{"compound": "ordered Mg₀.₁₂₅Zn₀.₈₇₅Se", "space_group": "F-43m, no. 216", "system": "Ag incorporated on the Zn sublattice, chemically ordered alloy, 4b site, 4 Se neighbors, mean bond length 2.47 Å", "method": "HSE06", "nearest-neighbour Ag–Se distance, charge state 0 [angstrom]": 2.57, "Ag displacement from the ideal lattice site, charge state 0 [angstrom]": 0.01, "nearest-neighbour Ag–Se distance, charge state -1 [angstrom]": 2.58, "Ag displacement from the ideal lattice site, charge state -1 [angstrom]": 0.04}